r²SCAN run on Tl₃PbNi₄O₁₄ [R3̄m, no. 166] finished: net magnetic moment = 0.14 μB per atom
r²SCAN run on BaTiO [P4/nmm, no. 129] (remark: the magnetic order is undecided) finished: net magnetic moment = 0.55 μB per atom
r2SCANh run on chromium(II) orthosilicate [Fddd, no. 70] finished: theoretical band gap = 3.54 eV
r2SCAN+rVV10 run on BiSbSe₄ [I4₁/acd, no. 142] finished: formation energy = -0.12 eV per atom